First-principles data

r2SCAN+SOC gives tetragonal Cr-Ni-Rh compound CrNiRh2 in P4/mmm a magneto-crystalline anisotropy energy density K_MCA of 1.20 MJ/m³, an E_MAE of 0.19 meV per magnetic atom and a total spin magnetisation (μ₀M_spin) of 0.17 T.

DFT (r2SCAN) predicts that hexagonal Mg-Zn compound Mg5Zn3 in P63/mcm has a width of the hyperbolic frequency range of 0.00 eV and an average interband ε₂ between 800 and 2500 nm of 102.

DFT (r2SCAN) predicts that YCo2AlC in Cmcm has an EF-referenced center of mass of the occupied C 2p partial DOS of -3.99 eV.

DFT (r2SCAN) gives margarite-2M1 (CaAl4Si2O10(OH)2) a stiffness matrix element C44 of 49.0 GPa, a stiffness matrix element C55 of 53.8 GPa, a stiffness matrix element C66 of 77.0 GPa, a stiffness matrix element C15 of -3.5 GPa, a stiffness matrix element C25 of 0.4 GPa and a stiffness matrix element C35 of 4.0 GPa.